We ran LAK on KLaRu2O6 in I-42m (+1.5% biaxial strain in the (001) plane) and found that its net moment is 0.40 μB per atom.
We ran HSE06 hybrid DFT on HfTi2WO8 in Imm2, #44 (remark: doubtful: the run may have ended in a false, metastable or unconverged electronic or spin state) and found that its largest spin moment on one atom is 0.715 μB.
We ran DFT (PBEsol) on CuPt-ordered InGaSb2 (at 2 GPa) and found that its lowest optical phonon at the zone centre (negative if imaginary) is 28.72 cm⁻¹.
When half-Heusler HfNiSi is calculated with DFT (PBEsol), the lowest optical phonon at the zone centre (negative if imaginary) is 245.5 cm⁻¹.
When tetragonal CrB in I41/amd, #141 (+4.5% shear strain between [110] and [001]) is calculated with r2SCAN meta-GGA, the mean distance to the nearest neighbour is 1.942 Å, the shortest distance from B to its first shell of neighbours is 1.756 Å and the longest distance from B to its first shell of neighbours is 1.790 Å.
When HfSi3O8 in C2/m, #12 is calculated with DFT (PBEsol), the hole mass (harmonic mean over directions) is 1.545 m_e.
When W4SSe7 in P3m1, #156 (+2.4% biaxial strain in the (0001) plane, other dimensions held) is calculated with PBE0@PBE (remark: doubtful: the step to a band edge, which was taken from another method's bands, may not hold here), the theoretical band gap is 1.63 eV.
When Pb2ZrTiO6 in Pmm2, #25 (at 15 GPa) is calculated with DFT (PBEsol), the volume is 12.3 Å³ per atom.